Simulation summary

| Formula | Symmetry | Functional | Energy of formation [eV/atom] |
|---|---|---|---|
| Cs₅AgI₄ | I4/mmm | PBEsol | -1.31 |
| PtAg | P-3m1 | r2SCAN | -0.01 |